First-principles data

- 3C-SiC [F-43m], Rh on Si's site, 3C polytype, charge 0, spin 1/2, about C3v symmetry, nucleus: C with 4 Si at 1.88 to 1.89 Å, 4.76 Å from the atom with the most spin, mean of 3 alike: DFT-HSE06 isotropic ¹³C hyperfine coupling a 12.5 MHz, axial ¹³C hyperfine coupling b (A∥ = a + 2b) 1.63 MHz, net spin on the atom (in its Voronoi cell) 0.015 electrons, net s spin on the atom (in its PAW sphere) 0.002 electrons, net p spin on the atom (in its PAW sphere) 0.008 electrons
- C [Fd-3m], Hg_C, charge +1, spin 3/2, about Td symmetry, nucleus: C with 4 C at 1.54 to 1.56 Å, 2.56 Å from the atom with the most spin, mean of 12 alike: PBEsol on HSE06 geometries isotropic ¹³C hyperfine coupling a 2.66 MHz, axial ¹³C hyperfine coupling b (A∥ = a + 2b) -0.35 MHz, net spin on the atom (in its Voronoi cell) 0.014 electrons